DFT results

r²SCAN+rVV10 predicts that a gain peak (mostly the bend of CH bonded to two C and Hf) in the infrared difference spectrum (after less before, reacting groups only, field normal to the surface, 20 cm-1 line width) of the step O-H* + HfCp2Cl2 → O-Hf(C5H5)2Cl* + HCl on α-cristobalite SiO2(101) surface with 4.9 single silanol groups per nm² (1.6 nm² cell) (remark: such values missed their lab check in r2SCAN+rVV10; the product may have lower forms) has a harmonic frequency of 1473 1/cm.